First-principles data

| compound | symmetry | system | method | remark | result |
|---|---|---|---|---|---|
| InGaZnO<sub>4</sub> | P2/m, no. 10 | nearest-neighbor H<sub>i</sub>–Mg<sub>Zn</sub> pair, Ga and Zn ordered in rows, charge +1, atom: O with 1 H at 0.97 Å, 1 Ga at 1.95 Å, 1 Mg at 2.02 Å and 1 Zn at 2.10 Å, 1.0 Å from the defect | r2SCAN ΔSCF | such values missed their lab check | O 1s XPS chemical shift vs. the equivalent site in the defect-free crystal 2.41 eV; O 1s core-level binding energy shift relative to the average over O sites in the perfect crystal 2.48 eV; initial-state term of ΔE<sub>B</sub>(O 1s) (defective minus perfect crystal, same site) 1.63 eV; screening contribution to the O 1s binding-energy shift with respect to the corresponding site in the pristine crystal 0.78 eV |
| amorphous In-Ga-Zn oxide (In:Ga:Zn = 5:1:6) | - | H atom (of a hydroxyl; nearest O at 0.978 and 1.87 Å; its O has Zn at 2.08 Å (which has 4 O), Zn at 2.13 Å (5 O), Zn at 2.16 Å (5 O)) at interstitial H (charge -1; as a hydroxyl; nearest metals Zn at 2.3 Å, Zn at 2.4 Å, Zn at 2.8 Å, Zn at 2.8 Å and In at 2.8 Å) | LAK on r2SCAN geometries | such values missed their lab check, which had only other elements; a learned potential made the glass; it may ionize in a larger cell; metals trap two of the electrons, and in HSE06 such forms are almost never as stable as charge +1; includes a lasting rearrangement of the glass | C_Q (e²qQ/h) of ²H 0.255 MHz; electric field gradient asymmetry parameter 0.05 |
| elementary step cyclo[CH(SiCl<sub>2</sub>)CHCHCHCH]_ads → Cp_ads + SiCl<sub>2</sub>_ads at the cobalt/silicon-terminated CoSi<sub>2</sub>(110) surface | - | - | rev-vdW-DF2 | this method missed its lab check; the saddle has no imaginary mode on a rigid slab | intrinsic activation energy of the surface step, from the adsorbed reactant 0.82 eV |
| Si<sub>3</sub>N<sub>4</sub> | P6<sub>3</sub>/m, no. 176 | β-Si3N4-type structure, in tension along [2-1-10], other stresses relaxed | DFT (PBEsol) | the same calculation in r2SCAN missed its lab check; the crystal gives way abruptly | ideal tensile strength (first maximum of the true stress) 54.4 GPa |
| gaseous SiCl3(OH) | - | name: trichloro(hydroxy)silane | ωB97M-V//ωB97X-D3(BJ) | not checked against measurements | vertical ionization energy 11.77 eV; adiabatic ionization energy (AIE) 11.18 eV; electron affinity E(optimized neutral) − E(optimized anion) 0.41 eV; first VDE of the corresponding monoanion 2.70 eV |
| zero-bias junction of FE Hf<sub>0.5</sub>Zr<sub>0.5</sub>O<sub>2</sub>(111) (Pca2_1) with Mo-terminated MoN(0001) on both sides | - | 6 cation planes thick, ordered alloy, NiAs-type MoN strained to fit the film, abrupt single-domain model, polarization counted from cubic fluorite | PBEsol with a finer k-mesh on r2SCAN+rVV10 geometries | the same calculation in r2SCAN+rVV10 missed its lab check; the electrode is strained by up to 5.4%; includes any change in the interface's bonding | change in electron barrier height on polarisation reversal (pointing away from the electrode minus towards it) 0.25 eV |
| a-Al<sub>2</sub>O<sub>3</sub> (7.2 OH/nm²) | - | reaction Hthd → thd* + H* (by O-H scission; Hthd = 2,2,6,6-tetramethyl-3,5-heptanedione (enol)), 2.22 nm² cell | HSE06-D3(BJ)//r2SCAN+rVV10 | not checked against measurements; one patch of a glass that a learned potential made; the slab has a lower form | energy change of reaction from isolated reactants to adsorbed products -0.71 eV |
| amorphous oxide of In and Zn in the atomic ratio 1:1 | - | O atom (neighbours Zn at 2.03 Å (which has 4 O), In at 2.09 Å (5 O), In at 2.23 Å (6 O); 2.93 Å from the defect) at an O vacancy (charge +1; the missing O was bonded to 3 In; nearest metals In at 1.9 Å, In at 2.1 Å, In at 2.7 Å, Zn at 3.0 Å and Zn at 3.3 Å) | DFT (r2SCAN) | a learned potential made the glass; this form is never the stable one in HSE06 | N<sub>s</sub>↑ − N<sub>s</sub>↓ in the atom's PAW sphere 0.004 electrons; on-site p spin magnetisation within the PAW radius 0.069 electrons |
| Al-doped rutile TiO<sub>2</sub> with 1 Al replacing Ti and 1 interstitial H per 8 formula units | - | lowest arrangement found, (110) film at +2% biaxial strain, space group P1, the ideal rutile cell's axes a ≤ b | DFT-LDA | not checked against measurements; the cell is polar, so this may be a frozen ferroelectric's response; undoped rutile TiO2 comes out much too soft; includes local shifts around the defects | ionic polarisation using formal charges 16.1 μC/cm² |
| Al | Fm-3m | B-N pair (interstitial B and interstitial N), 108-site supercell, 4.38 Å apart, sharing no host neighbours, B beside 6 Al, N beside 4 Al | DFT (r2SCAN) | - | V<sub>rel</sub>(pair) − ΣV_rel(isolated defects) 0.3 Å³; largest displacement among the host lattice atoms 0.16 Å; B Bader charge -3.61 e; nearest B–Al separation 2.12 Å; N Bader charge -2.46 e; nearest N–Al separation 1.85 Å |
| transition state of the gas-phase ligand metathesis of Si(OCH<sub>3</sub>)<sub>4</sub> with BH<sub>3</sub> yielding SiH(OCH<sub>3</sub>)<sub>3</sub> and BH<sub>2</sub>OCH<sub>3</sub> | - | singlet path | ωB97X-D3(BJ) | - | magnitude of ν<sub>imag</sub> 185 cm⁻¹; Si–B distance for the extra bond between the two reactants 2.40 Å; Mayer bond index of the additional Si–B bond joining the two reactants 0.23; Hirshfeld charge of the first reactant fragment 0.11 e |
| AuAl<sub>2</sub> | Fm-3m, no. 225 | V<sub>Au</sub><sup>0</sup>, removed Au referred to the pure element | PBEsol on rescaled r2SCAN geometries | not checked against measurements | defect formation enthalpy ΔH<sub>f</sub> 2.9 eV |